Simulation summary

| Crystal | Case | Method | Remark | Ni-Cl distance in the transition state (breaking bond) [Å] | Magnitude of the transition state's imaginary frequency (rigid slab) [cm-1] | Net Bader charge on the adsorbate in the transition state [e] | Zero-point correction to the forward barrier [eV] |
|---|---|---|---|---|---|---|---|
| surface reaction NiCl2(ads) → NiCl(ads) + Cl(ads) on Ni/Si-terminated NiSi(111) initially covered with N(CH3)2 at 3.5 per nm² | 1.16 nm² cell | rev-vdW-DF2 | the layer rearranges into a higher form than its reference, and a lower one may exist | 3.02 | 62 | -1.27 | -0.01 |